RPBE//r2SCAN+rVV10 predicts that the reaction Al* + 3 F* + Sn(acac)2(g) → Al vacancy + AlF2(acac)(g) + SnF(acac)(g) at a top Al atom (originally bonded to 3 O and 3 F) on surface-fluorinated α-Al2O3(0001), 15.3 F nm⁻² (1.37 nm² surface cell) (remark: r2SCAN+rVV10 missed its lab check on which materials etch) has an overall reaction energy per removed atom of 0.99 eV.
ωB97M-V//r2SCAN+rVV10 gives the reaction Zr* + 4 F* + 2 HNMe2(g) → Zr vacancy + ZrF2(NMe2)2(g) + 2 HF(g) at a top Zr atom (originally bonded to already come out onto the surface, 6.4 Å from its site, and has 6 F) on m-ZrO2(-111) fluorinated to 18.0 F per nm² (with surface reconstruction, 1.33 nm² surface cell) (remark: r2SCAN+rVV10 missed its lab check on which materials etch; the surface has many rebuilt forms, and lower ones may exist; the surface is metastable, as it has a lower form) an overall reaction energy per removed atom of 4.88 eV.
rev-vdW-DF2//r2SCAN+rVV10 predicts that the etch reaction YF3(s) + PMe3(g) → YF3(PMe3)(g) of crystalline YF3 (Pnma) (remark: only r2SCAN+rVV10 has a lab check's verdict) has an overall reaction energy per removed atom of 2.95 eV.
r2SCAN+rVV10 predicts that the etch reaction 1/2 In2O3(s) + 3 HCl(g) + en(g) → InCl3(en)(g) + 1.5 H2O(g) (en = ethylenediamine) of crystalline In2O3 (Ia-3) (remark: the last uptake includes an O atom's return to its site) has an overall reaction energy per removed atom of -2.00 eV.
HSE06-D3(BJ)//r2SCAN+rVV10 gives the reaction Hf* + 4 F* + 2 Hhfac(g) → HfF2(hfac)2(g) + 2 HF(g) at the added Hf atom (originally bonded to 6 F) on HfF4(100) with a single extra HfF4 formula unit (1.52 nm² surface cell) (remark: r2SCAN+rVV10 missed its lab check on which materials etch) an overall reaction energy per removed atom of 1.25 eV.
ωB97M-V//r2SCAN+rVV10 gives the reaction Sc* + 3 F* + 2 SiBr4(g) → Sc vacancy + ScFBr2(g) + 2 SiFBr3(g) at a top Sc atom (originally bonded to 5 F) on ScF3(100) at its fivefold site (1.62 nm² cell) (remark: r2SCAN+rVV10 missed its lab check on which materials etch; the vacancy's form may be peculiar to r2SCAN+rVV10) an overall reaction energy per removed atom of 4.58 eV.
r2SCAN+rVV10 predicts that the reaction Ga* + 3 F* + 3 Hacac(g) → Ga vacancy + Ga(acac)3(g) + 3 HF(g) at a top Ga atom (originally bonded to 5 F) on GaF3(01-12) slab at its fivefold-coordinated site (2.01 nm² surface cell) (remark: this method missed its lab check on which materials etch) has an overall reaction energy per removed atom of 3.48 eV.
RPBE//r2SCAN+rVV10 gives the reaction Y* + 3 HCl(g) + TMEDA(g) → Y vacancy holding 3 H + YCl3(TMEDA)(g) (TMEDA = tetramethylethylenediamine) at a top Y atom (originally bonded to 5 O) on clean Y2O3(111) surface of the bixbyite phase (1.94 nm² surface cell) (remark: not checked against measurements) an overall reaction energy per removed atom of -2.23 eV.
ωB97M-V//r2SCAN+rVV10 gives the etch reaction AlF3(s) + 2 HCl(g) → AlFCl2(g) + 2 HF(g) of crystalline AlF3 (R-3c) (remark: only r2SCAN+rVV10 has a lab check's verdict) an overall reaction energy per removed atom of 3.68 eV.
rev-vdW-DF2//r2SCAN+rVV10 predicts that the reaction Hf* + 4 Cl* + 2 PEt3(g) → Hf vacancy + HfCl4(PEt3)2(g) at a top Hf atom (originally bonded to 4 O and 3 Cl) on chlorine-terminated m-HfO2(-111) with a Cl surface density of 9.2 nm⁻² (1.31 nm² surface cell) (remark: not checked against measurements; includes the strain of a crowded layer; may include a rearrangement of the surface) has an overall reaction energy per removed atom of -1.08 eV.
RPBE//r2SCAN+rVV10 predicts that the etch reaction NiCl2(s) + 2 H2O(g) → Ni(OH)2(g) + 2 HCl(g) of bulk NiCl2 (R-3m) (remark: only r2SCAN+rVV10 has a lab check's verdict) has an overall reaction energy per removed atom of 2.44 eV.
r2SCAN+rVV10 gives the reaction Co* + 3 PF3(g) → Co(PF3)3(g) at the added Co atom (originally bonded to 3 Co) on Co(0001) + adatom (1.31 nm² surface cell) (remark: not checked against measurements) an overall reaction energy per removed atom of -0.66 eV.